Calculated properties

DFT-PBE run on Sr3Ru2SnO9 (space group Cmmm), -1.5% equibiaxial strain in (001) (remark: doubtful) finished: strain energy = 7.137 meV/atom
DFT (LDA) run on AlVS4 (space group P-6m2), at the lattice parameters of CrVS4 finished: D(E) averaged from about 0.2 eV below to about 0.2 eV above EF = 0.673 states/eV per atom, spin polarization P close to the Fermi level = -2.37 %, largest local magnetic moment (spin contribution) = 0.131 μB
DFT-PBEsol run on TiSi3C4 (space group P-4m2) finished: E_f = -0.15 eV atom⁻¹
DFT-PBE run on Pb2HfTiO6 (space group R3m) finished: orientationally averaged effective hole mass (harmonic average) = 0.675 m0
HSE06@PBE run on PbZnSSe (space group R3m) finished: calculated VBM–CBM gap = 1.40 eV
optB86b-vdW run on HfTiC2 (space group Cmmm) (remark: doubtful) finished: average Fermi velocity = 5.770 10⁵ m/s
DFT-PBE run on CSi4 (space group Imma) finished: average volume per atom = 15.9 A^3/atom
DFT-PBE run on SnSiO4 (space group Cmmm), -0.8% equibiaxial strain in (100) finished: lowest zone-center optical phonon frequency (negative if imaginary) = 137.7 cm-1, direction-averaged optical dielectric constant = 4.097
DFT-r2SCAN run on In2AlSbAs2 (space group I-4m2) finished: calculated VBM–CBM gap = 0.26 eV
MACE-MPA-0 (machine-learned potential) run on rock-salt YSb, at the lattice parameters of YBi (remark: without LO-TO splitting) finished: top zone-centre optical mode = 125 cm-1
PET-MAD-S 1.6 (machine-learned potential) run on CsRbCl2 (space group P4/mmm), +2% equibiaxial strain in (001) finished: average volume per atom = 34.1 A^3/atom
DFT-PBE run on Sc2InGaO6 (space group P-3m1), +0.75% uniaxial strain along [0001] finished: lowest zone-center optical phonon frequency (negative if imaginary) = 60.84 cm-1, direction-averaged optical dielectric constant = 4.795, isotropically averaged refractive index n(λ → ∞) = 2.190